Sr3Ag2Mg2P4 (P-3m1), +2% biaxial strain in the (10-10) plane, other dimensions held
functional: DFT-PBEsol
softest optical mode frequency at q = 0 (negative if unstable): 51.85 cm⁻¹

ScZrW4 (F-43m), -2.25% biaxial strain in the (111) plane, other dimensions held
functional: DFT-PBEsol
softest optical mode frequency at q = 0 (negative if unstable): 130.7 cm⁻¹

Bi2In2S5O (P1), -2.25% biaxial strain in the (010) plane
functional: DFT-PBEsol
softest optical mode frequency at q = 0 (negative if unstable): 41.89 cm⁻¹
orientationally averaged electronic relative permittivity ε_r,∞: 10.62
direction-averaged n(0): 3.258

Ti3Au (P4/mmm), -1% biaxial strain in the (001) plane
functional: PET-OMAD-S (machine-learned potential)
softest optical mode frequency at q = 0 (negative if unstable): 98.47 cm⁻¹

L12 Pd3Sn
functional: vdW-DF3-opt1
softest optical mode frequency at q = 0 (negative if unstable): 114.2 cm⁻¹

LaYCu2O2Te2 (P4mm)
functional: DFT-PBEsol
softest optical mode frequency at q = 0 (negative if unstable): 42.20 cm⁻¹

NbTaV (Imma), +4.5% shear strain between [100] and [001]
functional: DFT-HSE06
softest optical mode frequency at q = 0 (negative if unstable): 98.91 cm⁻¹

Hg2Cd2Se3Te (P-4m2)
functional: Stillinger-Weber (force field)
softest optical mode frequency at q = 0 (negative if unstable): 44.71 cm⁻¹

Ca2ScRuO6 (Fm-3m)
functional: HSEsol
remark: not the ground state
softest optical mode frequency at q = 0 (negative if unstable): -224.6 cm⁻¹

Ca4Co (Pm-3m)
functional: DFT-HSE06
softest optical mode frequency at q = 0 (negative if unstable): 77.01 cm⁻¹

TiNbRh2Pt2Zn2 (C222)
functional: DFT-r2SCAN
softest optical mode frequency at q = 0 (negative if unstable): 88.92 cm⁻¹

AgCd2GaTe4 (I-42m), +1% biaxial strain in the (001) plane
functional: DFT-HSE06
softest optical mode frequency at q = 0 (negative if unstable): 35.42 cm⁻¹